pristine W(110), H2 adsorbed on a full inhibitor layer of pyridine (bound by pyridine → C5H4N* + ½ H2; 4.7 per nm²), surface cell area 1.48 nm² | r2SCAN+rVV10 | adsorption-induced dipole moment per cell, positive if its positive end points away from the surface -0.01 e Å | ΔΦ 0.02 eV | ΔZPE for adsorption 0.05 eV